DFT results

1. KTbS2 (0001)/trigonal La2O3 (0001) interface: r2SCAN+rVV10 work of separation per unit area 0.304 J/m^2, shortest film–substrate distance 2.91 Å, interface dipole -1.04 eV
2. P-6m2 MoP(10-11) on Fm-3m HfO2(111): r2SCAN+rVV10 (remark: this method failed a lab check: work of separation) work of separation per unit area 1.40 J/m^2